Relaxed structures from a DFT study of Hf on Ga's site in GaP (F-43m)

They can include metastable forms and reference structures, such as a clean host or a free molecule. Learned potentials proposed many of the starting structures, and made any amorphous part.

A periodic cell (Ga107HfP108, net moment 1 μB), relaxed in HSE06:
216
Lattice="0 0 16.3558 0 16.3559 0 -16.3559 0 0" pbc="T T T"
Ga -10.898 0 0.006
Ga -5.46 0.001 0.007
Ga 0 0 -0.001
Ga -13.631 2.729 0.002
Ga -8.178 2.727 0
Ga -2.726 2.727 0
Ga -10.902 5.452 0.001
Ga -5.453 5.451 0.001
Ga -0.002 5.469 0.016
Ga -13.627 8.179 0.004
Ga -8.178 8.178 0.001
Ga -2.729 8.178 0.004
Ga -16.354 10.887 0.016
Ga -10.903 10.905 0.001
Ga -5.454 10.905 0.001
Ga -13.63 13.629 0.001
Ga -8.179 13.63 0
Ga -2.726 13.628 0.002
P -14.993 1.363 1.362
P -9.538 1.364 1.365
P -4.09 1.364 1.363
P -12.265 4.089 1.363
P -6.816 4.089 1.363
P -1.364 4.091 1.364
P -14.989 6.822 1.371
P -9.54 6.815 1.363
P -4.092 6.814 1.364
P -12.265 9.543 1.364
P -6.816 9.541 1.363
P -1.367 9.535 1.371
P -14.992 12.266 1.364
P -9.541 12.267 1.363
P -4.092 12.267 1.364
P -12.267 14.993 1.363
P -6.819 14.992 1.366
P -1.363 14.993 1.362
Ga -13.63 0.001 2.726
Ga -8.179 0 2.725
Ga -2.727 0 2.726
Ga -10.903 2.727 2.726
Ga -5.453 2.727 2.725
Ga 0 2.727 2.725
Ga -13.628 5.452 2.726
Ga -8.178 5.452 2.726
Ga -2.729 5.452 2.725
Ga -10.903 8.178 2.726
Ga -5.453 8.178 2.726
Ga 0 8.178 2.726
Ga -13.628 10.905 2.725
Ga -8.178 10.904 2.726
Ga -2.729 10.905 2.726
Ga -10.903 13.63 2.725
Ga -5.453 13.63 2.726
Ga 0 13.629 2.726
P -12.266 1.364 4.088
P -6.819 1.364 4.085
P -1.363 1.363 4.089
P -14.992 4.091 4.087
P -9.541 4.089 4.088
P -4.092 4.089 4.087
P -12.265 6.814 4.087
P -6.816 6.815 4.088
P -1.367 6.822 4.081
P -14.989 9.535 4.081
P -9.54 9.541 4.088
P -4.092 9.543 4.087
P -12.265 12.267 4.087
P -6.816 12.267 4.088
P -1.364 12.266 4.087
P -14.993 14.993 4.089
P -9.538 14.992 4.085
P -4.09 14.993 4.088
Ga -10.896 0.001 5.444
Ga -5.46 -0.001 5.443
Ga -2.726 2.729 5.449
Ga -16.354 5.469 5.436
Ga -13.627 8.178 5.448
Ga -2.729 8.179 5.448
Ga -10.902 10.904 5.45
Ga -0.002 10.887 5.436
Ga -13.631 13.628 5.449
Ga 0 0 5.452
Ga -13.63 2.728 5.45
Ga -8.179 2.727 5.451
Ga -10.903 5.451 5.451
Ga -5.454 5.452 5.45
Ga -8.178 8.178 5.45
Ga -5.453 10.905 5.451
Ga -8.177 13.63 5.451
Ga -2.726 13.629 5.451
P -14.996 1.368 6.814
P -9.541 1.364 6.814
P -4.102 1.365 6.802
P -12.267 4.09 6.814
P -6.816 4.089 6.812
P -1.369 4.12 6.789
P -14.991 6.819 6.81
P -9.54 6.814 6.812
P -4.094 6.819 6.81
P -12.262 9.537 6.809
P -6.816 9.543 6.812
P -1.365 9.537 6.81
P -14.988 12.236 6.789
P -9.54 12.267 6.812
P -4.09 12.267 6.814
P -12.255 14.991 6.802
P -6.816 14.993 6.814
P -1.36 14.989 6.815
Ga 0 2.773 8.143
Ga -16.353 13.585 8.144
Ga -13.606 0.01 8.155
Ga -8.178 0 8.177
Ga -10.903 2.727 8.178
Ga -5.455 2.729 8.178
Ga -13.626 5.46 8.174
Ga -8.179 5.452 8.175
Ga -2.73 5.463 8.174
Ga -10.9 8.178 8.174
Ga -5.456 8.179 8.174
Ga 0 8.178 8.174
Ga -13.626 10.893 8.173
Ga -8.178 10.905 8.175
Ga -2.73 10.897 8.174
Ga -10.902 13.628 8.178
Ga -5.453 13.629 8.178
Ga -2.75 16.347 8.153
P -12.267 1.368 9.544
P -6.815 1.363 9.541
P -1.438 1.456 9.465
P -14.988 4.103 9.537
P -9.54 4.091 9.54
P -4.114 4.12 9.535
P -12.262 6.82 9.538
P -6.823 6.822 9.537
P -1.364 6.819 9.54
P -14.992 9.538 9.539
P -9.532 9.535 9.537
P -4.094 9.537 9.538
P -12.242 12.235 9.535
P -6.817 12.266 9.54
P -1.367 12.254 9.536
P -14.917 14.903 9.468
P -9.541 14.993 9.541
P -4.089 14.989 9.544
Ga -10.905 0 10.903
Ga -5.451 0 10.903
Ga -8.178 2.727 10.903
Ga -13.596 2.77 10.907
Ga -2.761 2.773 10.904
Ga -10.888 5.469 10.902
Ga -5.468 5.469 10.905
Ga 0 5.459 10.904
Ga -13.626 8.178 10.903
Ga -8.178 8.178 10.904
Ga -2.73 8.178 10.903
Ga -10.887 10.887 10.906
Ga -5.468 10.887 10.902
Ga 0 10.897 10.903
Ga -13.594 13.584 10.902
Ga -8.178 13.629 10.903
Ga -2.76 13.585 10.906
Hf -0.005 16.352 10.899
P -9.542 1.364 12.266
P -4.09 1.368 12.264
P -14.926 1.451 12.334
P -12.243 4.121 12.272
P -6.817 4.091 12.267
P -1.366 4.103 12.271
P -14.992 6.819 12.268
P -9.533 6.822 12.27
P -4.094 6.819 12.268
P -12.262 9.537 12.269
P -6.823 9.535 12.27
P -1.364 9.538 12.267
P -4.114 12.236 12.271
P -14.99 12.254 12.27
P -9.539 12.266 12.267
P -1.436 14.903 12.342
P -12.267 14.989 12.263
P -6.815 14.993 12.266
Ga -8.178 0.001 13.63
Ga -10.902 2.729 13.629
Ga -5.453 2.728 13.63
Ga -13.626 5.464 13.634
Ga -8.178 5.451 13.632
Ga -2.73 5.46 13.633
Ga -10.9 8.179 13.633
Ga -5.456 8.178 13.633
Ga 0 8.178 13.633
Ga -13.627 10.897 13.633
Ga -8.178 10.905 13.632
Ga -2.73 10.893 13.633
Ga -10.903 13.629 13.629
Ga -5.455 13.628 13.629
Ga -13.61 16.348 13.65
Ga -2.748 0.01 13.653
Ga -16.352 2.77 13.663
Ga -0.002 13.584 13.666
P -12.257 1.365 15.003
P -6.816 1.364 14.993
P -1.36 1.368 14.993
P -14.988 4.121 15.017
P -9.54 4.089 14.995
P -4.09 4.09 14.993
P -12.262 6.82 14.998
P -6.817 6.814 14.995
P -1.365 6.82 14.998
P -14.991 9.537 14.997
P -9.54 9.543 14.995
P -4.094 9.537 14.997
P -1.369 12.235 15.018
P -12.267 12.267 14.993
P -6.816 12.267 14.995
P -14.996 14.989 14.993
P -9.541 14.993 14.993
P -4.101 14.991 15.004
